r2SCAN run on tetragonal IrLaC [P4₂/mmc, no. 131] finished: magnetization M = 0.00 μB per atom
r2SCAN run on Cs2PtF6 [P-3m1] finished: magnetization M = 0.00 μB per atom
r2SCAN run on orthorhombic lithium aluminium oxide [Fmm2, no. 42] finished: magnetization M = 0.00 μB per atom
r²SCAN+rVV10 run on TlCrSn2Se6 [Cmcm] finished: magnetization M = 0.00 μB per atom
r2SCAN run on tetragonal PdPt₂Si [I4/mcm, no. 140] finished: magnetization M = 0.00 μB per atom
r2SCAN run on trigonal Sm₂CF₂ [P3̄m1, no. 164] (remark: 4f moments left out) finished: magnetization M = 0.00 μB per atom
r²SCAN+rVV10 run on half-Heusler MgPdSb [F-43m] finished: magnetization M = 0.00 μB per atom
HSE06+D3 run on tetragonal InKS₂ [I4/mcm, no. 140] finished: magnetization M = 0.00 μB per atom